Task: estimate the hybrid DFT (HSE06) result for N4 Ru1 Ta3 (space group P-3m1) (on the lattice of Mo3RuN4).
Answer: calculated energy gap 0.0 eV